r²SCAN run on amorphous form of InGaZnO4, In atom (bonded to 5 O; 2.17 Å from the defect) at an O vacancy (charge 0; the missing O was bonded to 3 In and 1 Ga; nearest metals In at 1.7 Å, In at 2.2 Å, Ga at 2.2 Å, In at 2.3 Å and Ga at 3.5 Å) (remark: such values missed their lab check, which had only other elements; a learned potential made the glass; it may ionize in a larger cell) finished: C_Q(¹¹⁵In) = -147 MHz, asymmetry parameter of the nuclear quadrupole interaction = 0.86